At the DFT (PBEsol) level, Pb4CdS3Se2 (R3m) shows a lowest optical phonon at the zone centre (negative if imaginary) of 34.95 cm⁻¹.

According to HSE06 hybrid DFT, the (010) Sc6SiSe5 surface (C2/m) (11.5 Å film) has a density of states within about 0.2 eV of the Fermi level of 0.420 states/eV per atom.